DFT results

Task: estimate the PBE result for a manganese substitutional on nickel in Ni3CoSi8 (Pm-3m, no. 221) (1 in 6) (remark: doubtful: it includes the strain energy of another functional's geometry).
Answer: energy of substitution 0.4 eV

Measurements on bulk GaN (P63mc) find a band gap of 3.5 eV (bulk).
Q: What does r2SCAN give for the (001) surface of rock-salt GaN (Fm-3m) (10.6 Å film)?
A: The computed Eg (direct) is 2.309 eV.

Q: What does PBE give for a neutral oxygen vacancy (site 5 of 5) in WTiO5 (Pmc2_1, no. 26) (28-atom cell, from the pure elements) (remark: doubtful)?
A: The ΔEf is 4.4 eV.

Task: estimate the revPBE result for the C49 titanium disilicide (001) surface (Cmcm, no. 63) (3.5 Å film).
Answer: density of states within about 0.2 eV of the Fermi energy 0.677 states/eV per atom